Simulation summary

Calculations on trigonal KTlCr<sub>2</sub>O<sub>8</sub> in No. 147 with r2SCAN yield a mean atomic volume of 16 Å3/atom.

With r²SCAN+rVV10 shifted to the HSE06 gap, we obtain for C2H4AlCl4Cu in Pna21 a n<sub>a</sub>(589 nm) of 1.71, a refractive index n<sub>b</sub> at 589 nm of 1.73 and a refractive index along the c axis at 589 nm of 1.67.

Calculations on hexagonal Mg<sub>3</sub>PtIn<sub>3</sub>Ge<sub>2</sub> in No. 189 with r2SCAN yield an EFG V<sub>zz</sub> (Mg) of -1.06 ×10²¹ V/m², a Mg quadrupolar asymmetry parameter η<sub>Q</sub> of 0.09, a magnitude of the Mg quadrupole coupling constant of 5.09 MHz, a maximum magnesium nuclear quadrupole resonance (NQR) frequency of 1.52 MHz, an EFG V<sub>zz</sub> (In) of 5.76 ×10²¹ V/m² and an In quadrupolar asymmetry parameter η<sub>Q</sub> of 0.84.

With r²SCAN+rVV10, we obtain for rhombohedral NiAu<sub>3</sub>Bi<sub>8</sub> in No. 148 an ε′(633 nm) of -13 and an optical dielectric constant (imaginary part, 633 nm) of 31.

With r2SCAN, we obtain for tetragonal BaGa<sub>3</sub>Ge in No. 107 a K<sub>0</sub> of 54 GPa.

Calculations on Sc5TiP6 in C2/m with r2SCAN yield an imaginary part of the interband dielectric function at 0.5 eV of 8.3, an imaginary part of the interband dielectric function at 0.75 eV of 8.9, an imaginary part of the interband dielectric function at 1 eV of 11, an imaginary part of the interband dielectric function at 1.25 eV of 11, an imaginary part of the interband dielectric function at 1.5 eV of 11 and an imaginary part of the interband dielectric function at 2 eV of 14.

Calculations on YFe in P63/mmc with r²SCAN+rVV10 (remark: metallic, and in good metals electrons carry most of the heat) yield a bulk/shear modulus ratio of 2.44, a v<sub>l</sub> of 4.22 km/s, a transverse sound velocity of 2.17 km/s, a mean sound velocity v<sub>m</sub> of 2.43 km/s, a Debye temperature T<sub>D</sub> of 255 K and a minimal lattice thermal conductivity (k<sub>min</sub>) of 0.59 W/(m·K).

With r2SCAN, we obtain for tetragonal FrCu<sub>2</sub>F<sub>6</sub> in No. 141 a computed band gap in the presence of spin-orbit coupling of 0.00 eV.

With r²SCAN+rVV10, we obtain for C12H30O24Sm2 in P-1 a Sm 5d orbital occupancy per atom of 1.1, a DOS-weighted average of E − E<sub>VBM</sub> over occupied Sm 5d states of -3.28 eV, a H 1s orbital occupancy per atom of 0.4, a DOS-weighted average of E − E<sub>VBM</sub> over occupied H 1s states of -6.17 eV, a C 2p orbital occupancy per atom of 2.4 and a DOS-weighted average of E − E<sub>VBM</sub> over occupied C 2p states of -4.76 eV.

With r2SCAN, we obtain for Sc3MgRh4 in R-3m a mean net atomic charge of Sc from Bader analysis of 1.57 e, a mean net atomic charge of Mg from Bader analysis of 1.57 e and a mean net atomic charge of Rh from Bader analysis of -1.57 e.

With r²SCAN shifted to the HSE06 gap+SOC, we obtain for rhombohedral Ag<sub>3</sub>Sc<sub>3</sub>HfTe<sub>8</sub> in No. 166 a n<sub>⊥c</sub> (λ = 589 nm) of 4.18 and a refractive index along the c axis at 589 nm of 3.74.

Calculations on monoclinic Ca<sub>6</sub>Ga<sub>2</sub>O in No. 14 with r2SCAN yield a ħω_p of 2.04 eV, a root-mean-square Fermi velocity of 3.26 ×10⁵ m/s, a product of electrical resistivity ρ and carrier mean free path λ of 42.3 ×10⁻¹⁶ Ω m², an ω<sub>p</sub>,min of 2.01 eV, a maximum plasma frequency of 2.09 eV and a product of bulk resistivity and mean free path (ρ<sub>0λ</sub>) along the optimal axis of 40.7 ×10⁻¹⁶ Ω m².

With r2SCAN, we obtain for hexagonal V<sub>4</sub>ZnC<sub>2</sub>S in No. 187 a PDOS(E<sub>F</sub>) of vanadium 3d orbitals per eV per atom of V of 1.28, a PDOS(E<sub>F</sub>) of zinc 3d orbitals per eV per atom of Zn of 0.022, a PDOS(E<sub>F</sub>) of carbon 2p orbitals per eV per atom of C of 0.070 and a PDOS(E<sub>F</sub>) of sulfur 3p orbitals per eV per atom of S of 0.077.

With r2SCAN, we obtain for cubic YScZnIn in No. 216 an elastic constant C<sub>11</sub> of 94.2 GPa, an elastic constant C<sub>12</sub> of 58.2 GPa and an elastic constant C<sub>44</sub> of 60.1 GPa.

Calculations on tetragonal Cu<sub>2</sub>HgO<sub>4</sub> in No. 141 with r2SCAN yield an effective mass of holes in the a–b plane of 2.4 m₀ and a hole effective mass along c of 1.9 m₀.

With r2SCAN, we obtain for orthorhombic La<sub>3</sub>BC<sub>2</sub>Br<sub>2</sub> in No. 62 an average atomic basin volume of lanthanum from Bader analysis of 22.6 Å³, an average atomic basin volume of boron from Bader analysis of 8.6 Å³, an average atomic basin volume of carbon from Bader analysis of 19.0 Å³ and an average atomic basin volume of bromine from Bader analysis of 32.0 Å³.